DFT results

(321)-oriented triclinic CaHg7Zn8S16 surface (space group P1) by r2SCAN => surface energy 0.31 J/m2
cubic Ti6PtSb (space group Pm-3), treated as non-magnetic by r2SCAN => energy of formation -0.56 eV/atom